DFT results

DFT-r2SCAN run on K1 P3 Th2 in No. 164 finished: calculated band gap = 1.2 eV
DFT-PBEsol run on Au1 Ga1 Ta6 in No. 200 finished: calculated band gap = 0.0 eV
DFT-HSE06 run on Ca3 Mg1 Si2 in No. 31 finished: calculated band gap = 0.6 eV
DFT-HSE06 run on C1 O4 Sr2 in No. 38 finished: calculated band gap = 3.7 eV
DFT-HSE06 run on Br1 Cl1 Ge1 in No. 156 finished: calculated band gap = 3.2 eV
DFT-HSE06 run on Mo1 O13 V4 in No. 6 finished: calculated band gap = 2.8 eV
DFT-HSE06 run on Ni1 P4 Si3 in No. 215 finished: calculated band gap = 1.1 eV
DFT-r2SCAN run on P2 Tc1 W1 in No. 187 finished: calculated band gap = 0.0 eV
r2SCAN+rVV10 run on Br4 Na2 Pd1 in No. 12 finished: calculated band gap = 1.1 eV
DFT-HSE06 run on gallium(II) selenide in No. 12 finished: calculated band gap = 2.2 eV [measured: GaSe (ε): band gap 2.0 eV (298 K, direct)]
DFT-HSE06 run on AlSn2TaO8 in P2 finished: calculated band gap = 4.9 eV
DFT-HSE06 run on Sb2TeSe2 in R-3m finished: calculated band gap = 0.8 eV